{"compound": "monoclinic Ba₃BiPd₂O₉", "space_group": "C2/c", "method": "DFT (r2SCAN)", "average QTAIM atomic volume of Ba [Å3]": 22.8, "average QTAIM atomic volume of Bi [Å3]": 13.2, "average QTAIM atomic volume of Pd [Å3]": 11.0, "average QTAIM atomic volume of O [Å3]": 13.0}
{"compound": "orthorhombic SrMg₄Ga", "space_group": "Cmcm", "method": "DFT (r2SCAN)", "reflectance trough wavelength [nm]": 740, "reflectivity at the bottom of the spectral dip [%]": 60}
{"compound": "orthorhombic V₄SiTe₄", "space_group": "Pbam", "method": "r²SCAN+rVV10", "total magnetic moment per atom [μ_B/atom]": 0.00}
{"compound": "triclinic C₁₆H₁₅NO₃", "space_group": "P1̄", "method": "r²SCAN+rVV10 shifted to the HSE06 gap", "n at 589 nm along the indicatrix axis 43° from the crystallographic c axis": 1.64, "n at 589 nm along the indicatrix axis 57° from the crystallographic c axis": 1.78, "principal refractive index at 589 nm (34° from a)": 2.18}
{"compound": "orthorhombic SrMg₂In₆", "space_group": "Immm", "method": "DFT (r2SCAN)", "Re(ε) at 633 nm": -5.2, "ε″(633 nm)": 31}
{"compound": "trigonal RbCu₃O₂", "space_group": "P3̄m1", "method": "DFT (r2SCAN)", "effective hole mass parallel to the ab plane [m₀]": 0.78, "c-axis hole mass mh,c [m₀]": 11}
{"compound": "Tl4CaCd3F12", "space_group": "Im-3m", "method": "r²SCAN shifted to the HSE06 gap", "energy at which direct absorption first reaches 10 per micrometre [eV]": 5.70, "direct optical absorption coefficient α at λ = 589 nm [per μm]": 0.00, "ideal PCE at 0.5 μm absorber thickness (direct transitions only) [%]": 0.0}
{"compound": "monoclinic Tl₅I₂Br₃", "space_group": "C2/m", "method": "r²SCAN+rVV10", "effective mass of electrons [m₀]": 0.30}
{"compound": "orthorhombic Nd₂Ni₂Al", "space_group": "Immm", "method": "DFT (r2SCAN)", "Fermi-level density of states [per eV per atom]": 0.68}
{"compound": "monoclinic Y₆As₅Se", "space_group": "C2/m", "method": "DFT (r2SCAN)", "average Y Bader charge [e]": 1.82, "average As Bader charge [e]": -1.88, "average Se Bader charge [e]": -1.49}
{"compound": "triclinic CuFeICl₃", "space_group": "P1", "method": "r²SCAN+U+rVV10", "V/N [Å³ per atom]": 27.0}
{"compound": "monoclinic La₅Ag₅Zn₂", "space_group": "C2/m", "method": "DFT (r2SCAN)", "resistivity–mean free path product along the worst axis [×10⁻¹⁶ Ω m²]": 34.9}
{"compound": "tetragonal La₂RhIr₃Si₄", "space_group": "P4̄m2", "method": "DFT (r2SCAN)", "K0 [GPa]": 149}
{"compound": "hexagonal HfVB₄", "space_group": "P6/mmm", "method": "DFT (r2SCAN)", "formation energy from the elements [eV per atom]": -0.88}
{"compound": "monoclinic Sn₄SbTeSe₂", "space_group": "P2/m", "method": "r²SCAN+rVV10", "unscreened free-carrier plasma energy ħω_p [eV]": 4.20, "smallest principal value of unscreened ħω_p [eV]": 4.06, "lowest plasmon energy [eV]": 15.18, "−ε1/ε2 at 633 nm": 0.32, "solar absorptance of an opaque sample [%]": 34, "visible light transmittance of a 10 nm film [%]": 11}
{"compound": "orthorhombic YPtSi₂", "space_group": "Immm", "method": "DFT (r2SCAN)", "mean imaginary dielectric constant ε₂ due to interband transitions at wavelengths of 800 to 2500 nm": 21}